According to GGA-PBEsol, Pt$_{3}$Zn$_{3}$Sn$_{2}$ (No. 25) (under biaxial strain of -1% in the (010) plane) has a volume per atom of 16.7 Å3/atom. According to SevenNet-0 (machine-learned potential), PdNiPb (No. 129) has a lowest optical-branch frequency at the BZ center (negative for an imaginary mode) of 46.45 cm-1. At the PET-MAD-S 1.6 (machine-learned potential) level, AuCuSn2 (Imm2) (+3% biaxial strain in the (100) plane) shows a volume per atom of 21.4 Å3/atom. According to MACE-MPA-0 (machine-learned potential), ordered NiAs$_{0.5}$Sb$_{0.5}$ (No. 187) (pressurized to 4 GPa) has a volume per atom of 15.7 Å3/atom.